Calculated properties

r²SCAN with HSE06 band edges predicts that Hg vacancy in Cu2HgO4 (I41/a) (remark: further charges may be stable) has a charge-state transition level (-2/0) referenced to the VBM of 0.77 eV and a charge-state transition level (-2/0) under the CBM of 0.83 eV.
r²SCAN+rVV10 with HSE06 band edges gives F incorporated on the S sublattice (F_S) in Zr2SeS3 (No. 12) (4i position, fractional coordinates 0.37, 0, 0.05) a charge-state transition level (0/+1) referenced to the VBM of 1.33 eV and a charge-state transition level (0/+1) under the CBM of 0.01 eV.
DFT (r2SCAN) gives a pair made of Na incorporated on the Zn sublattice and a S monovacancy (Na_Zn–V_S) in sphalerite (zinc sulfide) a charge-state transition level (-1/+1) referenced to the VBM of 1.45 eV.
hybrid DFT (HSE06) gives a H interstitial (H_i) in Sr(SCN)2 (strontium thiocyanate) (No. 15) a charge-state transition level (0/+1) referenced to the VBM of 2.39 eV, a charge-state transition level (0/+1) under the CBM of 2.62 eV, a charge-state transition level (-1/0) referenced to the VBM of 2.49 eV and a charge-state transition level (-1/0) under the CBM of 2.52 eV.